Computed values

## Al1 Ga2 In1 O6 (#2)
r²SCAN results
formation energy: -2.3 eV per atom

## Ge3 In1 N3 (#6)
r²SCAN results
magnetic moment: 0.0 μB per atom

## Zr3O (P63/mcm), (11-21) surface
r²SCAN results
work function: 3.6 eV

## Mo2CoNiPt3 (Cm)
r²SCAN results
density: 15.13 g/cm³
energy above competing phases: 123 meV/atom
cohesive energy: 5.53 eV/atom
states at Fermi level: 0.63 per eV per atom

## Sb2 Sn3 Zn1 (#119)
r²SCAN+rVV10 results
density: 5.69 g/cm³
energy above competing phases: 11 meV/atom
cohesive energy: 2.99 eV/atom
states at Fermi level: 0.01 per eV per atom

## Fe10 S21 Zn6 (#1)
r²SCAN results
bulk modulus: 36 GPa

## Mn3 Sn1 Ti1 V1 (#156)
GGA-PBEsol results
volume: 13 Å³ per atom

## Ge1 Lu1 V1 (#139)
GGA-PBEsol results
volume: 18 Å³ per atom